DFT results

* trigonal Li2PbSb2Sr [P-3m1, no. 164], 121Sb Mössbauer spectrum: r2SCAN+rVV10 isomer shift (IS) at the Sb site relative to InSb 0.67 mm/s, e²qQ for Sb -0.96 mm/s, Vzz(Sb) 2.18 ×10²¹ V/m², electric field gradient asymmetry η at the antimony nucleus 0.00
* triclinic Cl6I5Sb [P-1, no. 2], 121Sb Mössbauer spectrum: r2SCAN+rVV10 isomer shift (IS) at the Sb site relative to InSb 4.18 mm/s, e²qQ for Sb -4.13 mm/s, Vzz(Sb) 9.43 ×10²¹ V/m², electric field gradient asymmetry η at the antimony nucleus 0.53
* tetragonal BiCa2Sb2 [P4/mbm, no. 127], 121Sb Mössbauer spectrum: r2SCAN+rVV10 isomer shift (IS) at the Sb site relative to InSb -0.05 mm/s, e²qQ for Sb -9.54 mm/s, Vzz(Sb) 21.8 ×10²¹ V/m², electric field gradient asymmetry η at the antimony nucleus 0.21
* monoclinic InSbTe3 [P21/m, no. 11], 121Sb Mössbauer spectrum: r2SCAN+rVV10 isomer shift (IS) at the Sb site relative to InSb -5.62 mm/s, e²qQ for Sb 1.16 mm/s, Vzz(Sb) -2.65 ×10²¹ V/m², electric field gradient asymmetry η at the antimony nucleus 0.59
* chalcopyrite CdSb2Si, 121Sb Mössbauer spectrum: r2SCAN+rVV10 isomer shift (IS) at the Sb site relative to InSb 0.42 mm/s, e²qQ for Sb 10.34 mm/s, Vzz(Sb) -23.6 ×10²¹ V/m², electric field gradient asymmetry η at the antimony nucleus 0.73
* orthorhombic aluminium antimonate [Pnc2, no. 30], 121Sb Mössbauer spectrum: r2SCAN isomer shift (IS) at the Sb site relative to InSb 8.41 mm/s, e²qQ for Sb 5.38 mm/s, Vzz(Sb) -12.3 ×10²¹ V/m², electric field gradient asymmetry η at the antimony nucleus 0.38
* triclinic Fe2O24P6SbTi3 [P1, no. 1], 121Sb Mössbauer spectrum: r2SCAN isomer shift (IS) at the Sb site relative to InSb -10.03 mm/s, e²qQ for Sb 2.42 mm/s, Vzz(Sb) -5.53 ×10²¹ V/m², electric field gradient asymmetry η at the antimony nucleus 0.33
* Ti5AuSb3 [P63/mcm], 121Sb Mössbauer spectrum: r2SCAN isomer shift (IS) at the Sb site relative to InSb 1.83 mm/s, e²qQ for Sb -1.77 mm/s, Vzz(Sb) 4.04 ×10²¹ V/m², electric field gradient asymmetry η at the antimony nucleus 0.06